Calculated properties

[HSE06 ΔSCF on r²SCAN+rVV10 geometries] hydroxylated cubic bixbyite Y₂O₃(111) (3.1 bridging OH/nm²), surface Y atom (bonded to 6 O, and to Cl of the adsorbate; 1.2 Å below the adsorbate-free surface's top heavy atom) beside the adsorbed product of the step O-H* + HfCl4 → O-HfCl3* + HCl, adsorbed at an areal density of 0.52/nm² (remark: its lab check passed, but had no case like this; the product may have lower forms; less sure for a transition metal in a compound): XPS chemical shift of Y 3d5/2 from the substrate component = 0.78 eV